Simulation summary

At the r2SCAN+rVV10 level, VCrP₂Se₈ in P1 shows a DOS within ~0.4 eV of EF of 0.153 states/eV per atom, a DOS spin polarization near EF of 92.27 % and a maximum site-projected spin moment of 2.883 μ_B.

At the AM05 level, Au₂Cu in P-3m1 shows a DOS within ~0.4 eV of EF of 0.263 states/eV per atom.

According to DFT-PBE, a neutral carbon interstitial (Cᵢ) in Ni₂Al₅ in P6₃/mmc (calculated in a cell of 28 atoms) has a DOS within ~0.4 eV of EF of 0.352 states/eV per atom.

According to WC, W₂GeSi₃ in P2/m has a DOS within ~0.4 eV of EF of 0.160 states/eV per atom.

At the DFT-PBE level, a neutral Si-on-Ge antisite (3-fold site) in SnSi3C2Ge2 in P3m1 (32-atom cell) shows a DOS within ~0.4 eV of EF of 0.091 states/eV per atom.

At the DFT-PBE level, Cu2As in P4/nmm shows a DOS within ~0.4 eV of EF of 0.301 states/eV per atom.

At the DFT-PBEsol level, a neutral carbon interstitial (Cᵢ) in Ba₃Mo₂O₇ in I4/mmm (calculated in a cell of 24 atoms) shows a DOS within ~0.4 eV of EF of 0.455 states/eV per atom.

At the DFT-PBEsol level, GeBiTe₂ in R-3m shows a DOS within ~0.4 eV of EF of 0.503 states/eV per atom.

According to DFT-PBEsol, C40 NbSi2 in P6422 has a DOS within ~0.4 eV of EF of 0.328 states/eV per atom.

According to r2SCAN+rVV10, LiTi₃S₆ in P-3m1 (remark: doubtful) has a DOS within ~0.4 eV of EF of 0.332 states/eV per atom.

At the DFT-PBEsol level, tin on the niobium site (SnNb) in TaNbC₂ in Pmma (site fraction 1/8) shows a DOS within ~0.4 eV of EF of 0.382 states/eV per atom.

According to PBE+D3(BJ), a neutral vacancy on the tellurium sublattice (VTe) in zirconium ditelluride (ZrTe₂) in P-3m1 (-0.75% biaxial strain in the (0001) plane, 27-atom supercell) has a DOS within ~0.4 eV of EF of 0.445 states/eV per atom.